{"formula": "unsupported (111) nanosheet comprising 6 cationic layers of m-ZrO₂ (P21/c)", "case": "gadolinium doping in the second cation plane, 2 Gd in place of Zr plus 1 O vacancy per 49 Å², bare surfaces", "xc": "PBEsol on r2SCAN+rVV10 geometries", "remark": "the same calculation in r2SCAN+rVV10 missed its lab check", "segregation energy from the film's middle (negative if favorable) [eV per Gd]": -0.556}
{"formula": "free-standing HfO₂ slab (parent phase: antipolar orthorhombic Pbca, orientation: (001), cation layers: 6)", "case": "indexed with a = 10.0 Å, b = 5.2 Å, c = 5.0 Å, no adsorbates, Gd-doped in the second cation layer, 2 Gd on Hf sites and 1 O vacancy per 52 Å² cell", "xc": "PBEsol on r2SCAN+rVV10 geometries", "remark": "the same calculation in r2SCAN+rVV10 missed its lab check; includes a move of the O vacancy to the surface; includes a rearrangement of a face with the dopants in the middle", "segregation energy from the film's middle (negative if favorable) [eV per Gd]": -0.325}